Simulation summary

With r2SCAN, we obtain for Zn diffusing interstitially in C (space group Fd-3m) (diamond-cubic, charge state +2) a migration barrier (in all three dimensions) of 0.65 eV.